[a model fitted to full electron-phonon transport (PBEsol, on bands fitted to HSE06's)] ZrCuSiAs-type LaZnAsO (P4/nmm): maximum n-type power factor = 4 μW/(cm K²)
[a model fitted to full electron-phonon transport (PBEsol, on bands fitted to HSE06's)] tetragonal ordered Mg0.25Cd0.25Zn0.5S (I-4), carriers: electrons: maximum n-type power factor = 3.8 μW/(cm K²)